Calculated properties

amorphous SiO2 with an OH coverage of 4.1 nm⁻², etch step (*O)2SiF2 + HF(g) → (*O)SiF3 + *OH (HF breaking the Si-O back bond, with a neighbouring group of the surface as the proton's relay), site with one Si atom initially bonded to two F (1.58, 1.58 Å) and two O (1.59, 1.61 Å), 1.45 nm² surface cell / rev-vdW-DF2//r2SCAN+rVV10 (remark: r2SCAN+rVV10 missed its lab check on barriers; one patch of a glass that a learned potential made; one site of one small amorphous model; the surface is metastable, as it has a lower form) / E_a from the adsorbed state: 2.31 eV / apparent activation barrier relative to the separated reactants: 1.73 eV
clean Si(111)-(2×2) with adatoms, reaction PH3(g) → PH2* + H* (dissociative adsorption; PH2 goes to the Si rest atom and H to the Si adatom) at an adatom and the nearest rest atom (bare Si and bare Si), surface cell area 1.54 nm² / RPBE//r2SCAN+rVV10 (remark: r2SCAN+rVV10 missed its lab check on barriers; the path was followed in a higher electronic state; the surface has already gained unpaired spins) / E_a from the adsorbed state: 0.12 eV